Task: estimate the r²SCAN result for CdBeS2 in Pmc21.
Answer: shear modulus μ 32.1 GPa, E 84.3 GPa, ν 0.31, ρ_calc 4.00 g/cm³, bulk modulus of elasticity 73.9 GPa and A^U 0.31

Task: estimate the r2SCAN+rVV10 result for C7H14Cl2N4O2Zn in P-1.
Answer: shear modulus μ 5.2 GPa, E 13.5 GPa, ν 0.31, ρ_calc 1.78 g/cm³, bulk modulus of elasticity 11.3 GPa and A^U 3.7